First-principles data

Ti₃Pd₅ in P4/mmm | PBEsol | near-Fermi-level density of states (DOS, window half-width ≈ 0.2 eV): 0.666 states/eV per atom